First-principles data

formula & space group & case & theory & result \\
\hline
FrK4Br5 & Immm & - & r2SCAN & lattice constant a 4.757 angstrom; lattice constant b 6.896 angstrom; lattice parameter c 24.14 angstrom; crystal density 3.267 g cm⁻³; mean NN distance 3.313 angstrom; minimum distance from Fr to its nearest neighbors 3.448 angstrom \\
MgLa2SnO6 & R-3 & +0.8% strain applied along the [0001] axis & r2SCAN & lattice constant a 5.698 angstrom; lattice parameter c 13.82 angstrom; crystal density 6.625 g cm⁻³; mean NN distance 2.121 angstrom; minimum distance from La to its nearest neighbors 2.381 angstrom; maximum distance from La to its first-shell neighbors 2.381 angstrom \\